First-principles data

When Be1 Fe2 Si1 [No. 225] (lattice fixed to that of CoFe₂Si) is calculated with OFR2, the average DOS within approximately ±0.2 eV of the Fermi level is 0.955 states/eV per atom, the mean Fermi velocity ⟨vF⟩ is 3.236 10⁵ m/s, the spin polarisation near the Fermi level is -70.76 % and the largest local magnetic moment (spin contribution) is 0.683 Bohr magnetons. When Ba1 Nb2 O6 [No. 51] (+1.6% biaxial (010) strain at constant perpendicular cell length) is calculated with PET-MAD-S 1.6+D3(BJ) (machine-learned potential), the E_strain is 6.969 meV atom⁻¹ and the average in-plane normal stress (+ tensile, − compressive) is 4.819 GPa.